LDA predicts that the scandium iron germanide ScFeGe (I4/mmm) (NM calculation) (remark: doubtful: it includes the strain energy of another functional's geometry) has an energy relative to the ferromagnetically initialized state of -1.60 meV per Fe atom.